Simulation summary

At the PET-OMat-S (machine-learned potential) level, TaMoCo4 (P-3m1, trigonal) shows a bulk modulus of 210 GPa. According to r2SCAN, Pd2Sb (Cmc21, orthorhombic) has a bulk modulus of 137 GPa. According to PBEsol, Gd3In5O12 (Ia-3d) has a bulk modulus of 137 GPa. At the SevenNet-0 (machine-learned potential) level, Zr6GaP2 (P-62m, hexagonal) shows a bulk modulus of 133 GPa. At the PBEsol level, KBaAs (P-62m, hexagonal) shows a bulk modulus of 27 GPa. At the vdW-DF level, Au5AgSb (P4/mmm, tetragonal) shows a bulk modulus of 95 GPa. According to SevenNet-l3i5 (machine-learned potential), LaCoIn4 (Cmcm) has a bulk modulus of 63 GPa. According to r2SCAN+rVV10, Mo2W2S5Te3 (P3m1, trigonal) has a bulk modulus of 53 GPa. According to LDA, Rb2LiNF6 (Fm-3m, cubic) has a bulk modulus of 63 GPa. According to SevenNet-l3i5 (machine-learned potential), Re5Ga (Cmmm, orthorhombic) has a bulk modulus of 302 GPa. At the rev-vdW-DF2 level, NaCaTlSi (F-43m, cubic) shows a bulk modulus of 36 GPa. According to r2SCAN+rVV10, MoVS3Se (Pm) has a bulk modulus of 53 GPa. At the PET-OMat-S (machine-learned potential) level, SmCuGe (P4/nmm, tetragonal) (remark: not the ground state) shows a bulk modulus of 84 GPa. At the PET-OMat-S (machine-learned potential) level, Ta3Co7MoAl (P3m1) shows a bulk modulus of 222 GPa. At the MACE-MPA-0 (machine-learned potential) level, BaSr2CaTe4 (P2/m, monoclinic) shows a bulk modulus of 35 GPa. At the PET-MAD-S 1.6 (machine-learned potential) level, Ir6LiAl5 (Cmmm, orthorhombic) shows a bulk modulus of 212 GPa. According to PET-MAD-S 1.6 (machine-learned potential), La4RhZn3 (Pmm2, orthorhombic) (remark: doubtful: it relaxed to a cell whose proportions differ from the given one's by over 8%) has a bulk modulus of 45 GPa. According to rVV10, PPbF7 (P-1, triclinic) has a bulk modulus of 37 GPa. According to PET-OMat-S (machine-learned potential), Ga2Al4As3Bi3 (P3m1, trigonal) has a bulk modulus of 46 GPa. According to PBEsol, Cs3ClBr2 (P-3m1, trigonal) has a bulk modulus of 13 GPa. According to EAM (force field), TaW7 (Immm, orthorhombic) has a bulk modulus of 293 GPa. According to PET-OMat-S (machine-learned potential), Ag5Tl3 (C2/m, monoclinic) (remark: doubtful: it relaxed to a cell whose proportions differ from the given one's by over 8%) has a bulk modulus of 52 GPa. At the MACE-MPA-0 (machine-learned potential) level, Pd5Cu (P-62m, hexagonal) shows a bulk modulus of 142 GPa. According to r2SCAN, Tl2CdGeS4 (I-42m) has a bulk modulus of 32 GPa. According to PET-OMat-S (machine-learned potential), NbRh8 (I4/mmm) has a bulk modulus of 236 GPa. According to r2SCAN, Mn3ZnC2 (P63/mmc, hexagonal) (FM) (remark: doubtful) has a bulk modulus of 162 GPa. According to MACE-MPA-0 (machine-learned potential), Cs3K2AgSb2 (R-3m, rhombohedral) has a bulk modulus of 16 GPa. At the MACE-MPA-0 (machine-learned potential) level, NiAg6Al (P4/mmm, tetragonal) shows a bulk modulus of 91 GPa. According to PET-OMat-S (machine-learned potential), TaCo4Ga3 (I4/mmm) has a bulk modulus of 169 GPa. According to SevenNet-l3i5 (machine-learned potential), MgSc3S (Cmcm) has a bulk modulus of 78 GPa. At the r2SCAN level, CsRbCdFeH6 (P3m1) (on the lattice of CsRbMgFeH6) shows a bulk modulus of 30 GPa. At the MACE-MPA-0 (machine-learned potential) level, Nb3Co (P4/mmm) shows a bulk modulus of 198 GPa.